crystal & symmetry & functional & bulk elastic modulus [GPa] \\
\hline
tetragonal ZrNbGe₂Sb₂ & P4mm & r²SCAN & 117 \\
CdSeO3 & Pnma & r²SCAN & 84 \\